Simulation summary

A neutral vacancy on the Cu sublattice in CaCu4Si3 in P4/mmm (periodic cell with 32 atoms) was studied in r²SCAN+D3(BJ), where its density of states within about 0.4 eV of the Fermi energy equals 0.361 states/eV per atom. Within HSE03, Ag2ZnGeTe4 in I-42m is found to have a density of states within about 0.4 eV of the Fermi energy of 0.075 states/eV per atom.